compound, symmetry, method, calculated band gap [eV]
Ta9Nb3In5C8, Pmm2, GGA-PBEsol, 0.00
NbS2I2, C2/m, G0W0 with spin-orbit coupling, 2.47
Mn2FeGaAl2, Pmmm, r²SCAN, 0.00
Ra4CuAsS3, P-3m1, r²SCAN, 0.57